When a Si atom (bonded to 3 C at 1.87 to 1.90 Å and 1 S at 2.27 Å; bonded to the added S; 0.8 Å into the 4H-SiC from the interface at the Si face (0001) of 4H-SiC) at a Si dangling bond (backed by three C) with added SH (charge 0; 0.8 Å into the amorphous SiO2 from the interface at the Si face (0001) of 4H-SiC) in a stack of SiO2 on the basal planes of 4H-SiC is calculated with PBEsol ΔSCF on HSE06 geometries (remark: atoms' shifts narrowly missed their lab check; one small model of the interface; the frozen core made Si's shifts 12% too large in test molecules), the EB(Si 2p, with defect) − EB(Si 2p, same atom without defect) is 0.91 eV, the initial-state component of the Si 2p CLS vs. the same atom in the defect-free cell is 1.09 eV and the Si 2p chemical shift due to final-state effects, relative to the same atom in the defect-free system is -0.18 eV.